DFT results

cubic Y6In2N (space group Fm-3m, No. 225), substitutional Tl on the In site, 1 in 8 by DFT-r2SCAN => substitution energy E_sub 0.34 eV
cubic TiMnCoPt (space group F-43m, No. 216), substitutional Sc on the Ti site, 1 in 8 by PET-OMat-S (machine-learned potential) => substitution energy E_sub -0.23 eV
La2Ir3CuP4 (space group C222), Mn substituting for Ir (4-fold site), 1 in 9 by DFT-PBEsol (remark: doubtful: it relaxed to a cell whose proportions differ from the given one's by over 8%) => substitution energy E_sub 0.41 eV
CrN (space group I4/mmm), Sb substituting for Cr, 1 in 16 by DFT-PBEsol => substitution energy E_sub 4.42 eV
CaZnIn (space group Pnma), Cd substituting for In, 1 in 8 by DFT-HSE06 (remark: doubtful: it includes the strain energy of another functional's geometry) => substitution energy E_sub 0.34 eV
trigonal YSc2Al3N6 (space group P-3m1, No. 164), substitutional S on the N site (next to 6 Al), 1 in 24 by DFT-PBEsol (remark: doubtful) => substitution energy E_sub 0.94 eV
La2Pt4InSi3 (space group C222), Zn substituting for Si (4-fold site), 1 in 9 by DFT-HSE06 (remark: doubtful: it includes the strain energy of another functional's geometry) => substitution energy E_sub 0.04 eV
ScRuGa5 (space group P4/mmm), Lu substituting for Sc, 1 in 4 by DFT-PBEsol => substitution energy E_sub 0.04 eV
chalcopyrite MgGeP2, substitutional Te on the P site, 1 in 16 by BLYP (remark: doubtful: it includes the strain energy of another functional's geometry) => substitution energy E_sub 1.06 eV
rhombohedral HfTi2Cr2N5 (space group R3m, No. 160), substitutional Zr on the Ti site (site 1 of 2), 1 in 8 by DFT-PBEsol => substitution energy E_sub 0.33 eV
triclinic Ta4Pt5Ge5 (space group P1, No. 1), substitutional Si on the Ge site (9-fold site), 1 in 10 by AM05 (remark: doubtful: it includes the strain energy of another functional's geometry) => substitution energy E_sub -0.33 eV
orthorhombic Ta5Si3 (space group Fmmm, No. 69), substitutional Pb on the Ta site (11-fold site), 1 in 20 by DFT-r2SCAN => substitution energy E_sub 4.83 eV
orthorhombic Rh3AuZn4 (space group Pmmm, No. 47), substitutional Ni on the Zn site (next to 4 Au and 4 Rh), 1 in 16 by DFT-HSE06 => substitution energy E_sub 1.52 eV
tetragonal LaCo4B4 (space group P42/n, No. 86), substitutional Lu on the La site, 1 in 4 by DFT-HSE06 => substitution energy E_sub -0.68 eV
trigonal CaAuAs (space group P31m, No. 157), substitutional S on the As site (next to 3 Au and 6 Ca), 1 in 9 by SOGGA => substitution energy E_sub -0.36 eV
orthorhombic Ba2Au4AgZn3 (space group C222, No. 21), substitutional K on the Ba site, 1 in 6 by PET-OMat-S (machine-learned potential) => substitution energy E_sub 1.24 eV
V2Cl3Br3 (space group P-62m), Mn substituting for V, 1 in 6 by r2SCAN+D3(BJ) => substitution energy E_sub 1.01 eV
tetragonal CuGaSiSe4 (space group I-4, No. 82), substitutional Cd on the Ga site, 1 in 5 by PBEsol+D3(BJ) (remark: doubtful: it includes the strain energy of another functional's geometry) => substitution energy E_sub 1.10 eV
AgAlSe2 (space group P-4m2), Pb substituting for Ag, 1 in 8 by PBEsol+D3(BJ) (remark: doubtful: it includes the strain energy of another functional's geometry) => substitution energy E_sub 1.40 eV
tetragonal MgLa2Al (space group P4/mmm, No. 123), substitutional Si on the Al site, 1 in 8 by DFT-PBEsol => substitution energy E_sub -0.44 eV
trigonal InAlB4N6 (space group P3m1, No. 156), substitutional Zn on the Al site, 1 in 4 by r2SCAN+rVV10 => substitution energy E_sub 3.28 eV
rhombohedral Sc4Rh2PdZn (space group R-3m, No. 166), substitutional Ta on the Sc site (next to 1 Pd, 4 Rh and 3 Zn), 1 in 16 by DFT-r2SCAN => substitution energy E_sub 1.36 eV
tetragonal Cs2ScCl5 (space group P4/mmm, No. 123), substitutional Hf on the Sc site, 1 in 4 by DFT-r2SCAN => substitution energy E_sub 2.30 eV
BaNi3Ga2 (space group P-1), Sr substituting for Ba, 1 in 4 by DFT-PBEsol => substitution energy E_sub -0.03 eV
monoclinic Cd5Hg3Se4Te4 (space group Pm, No. 6), substitutional As on the Te site (site 1 of 4), 1 in 8 by MS-B86bl (remark: doubtful: it includes the strain energy of another functional's geometry) => substitution energy E_sub 1.50 eV
GeS2 (space group P42/nmc), Cr substituting for Ge, 1 in 8 by rVV10 (remark: doubtful) => substitution energy E_sub -0.14 eV
trigonal ZrTi3C2 (space group P-3m1, No. 164), substitutional P on the C site (next to 6 Ti), 1 in 12 by DFT-HSE06 => substitution energy E_sub -0.27 eV
trigonal NbWMoS6 (space group P3m1, No. 156), substitutional Ta on the Nb site, 1 in 4 by HSE06+D3(BJ) (remark: doubtful: the cells may differ in a second way, such as a distortion that only some of them made, so their differences needn't come from the stated change) => substitution energy E_sub -0.11 eV
monoclinic In2GaAs3 (space group Pm, No. 6), substitutional Sn on the As site (site 3 of 6), 1 in 12 by DFT-r2SCAN => substitution energy E_sub 1.68 eV
ScGe2 (space group C2/c), Si substituting for Ge (site 2 of 3), 1 in 32 by DFT-r2SCAN => substitution energy E_sub 0.17 eV
monoclinic In2Ga3AlAs6 (space group P2, No. 3), substitutional Mg on the Ga site (site 1 of 2), 1 in 6 by DFT-r2SCAN => substitution energy E_sub 0.27 eV
monoclinic Ba2HfTe4 (space group P21/m, No. 11), substitutional vanadium on the Hf site, 1 in 4 by TM (remark: doubtful: it includes the strain energy of another functional's geometry) => substitution energy E_sub 1.63 eV